{"formula": "zinc cluster (n = 3) on a bare InP(110) substrate", "case": "most favorable adsorption geometry found, cluster unreacted with the surface", "xc": "DFT (PBEsol)", "remark": "the same calculation in r2SCAN+rVV10 missed its lab check; may include a change of the surface itself", "formation energy per atom with respect to bulk metal [eV]": 0.46, "average binding energy per atom of the supported cluster, free-atom reference (positive = bound) [eV]": 1.12}
{"formula": "Au_4/F-TiN(111) (full F layer on the next N sites)", "case": "most favorable adsorption geometry found, cluster unreacted with the surface", "xc": "r2SCAN+rVV10", "remark": "this method missed its lab check; a larger cell may hold a lower, longer shape; rests on an intact structure that is metastable against reacting with the surface; an idealized termination", "formation energy per atom with respect to bulk metal [eV]": 1.92, "average binding energy per atom of the supported cluster, free-atom reference (positive = bound) [eV]": 1.90, "dissociation energy into adsorbed 2-atom and 2-atom clusters [eV]": 1.63}
{"formula": "supported Re cluster (5 atoms) on clean TiO₂(110) in the rutile structure", "case": "most favorable adsorption geometry found, cluster unreacted with the surface", "xc": "rev-vdW-DF2", "remark": "the same calculation in r2SCAN+rVV10 missed its lab check; depends on the slab's thickness", "formation energy per atom with respect to bulk metal [eV]": 2.64, "average binding energy per atom of the supported cluster, free-atom reference (positive = bound) [eV]": 5.45, "dissociation energy into adsorbed 3-atom and 2-atom clusters [eV]": 3.16}